{"compound": "Cs4Sn4BrCl11", "space_group": "Pm", "method": "HSE06", "remark": "doubtful: the cell and its end members may not have kept one structure", "alloy formation enthalpy from the Pnma parent compounds CsSnBr3 and CsSnCl3 [meV/atom]": -0.705}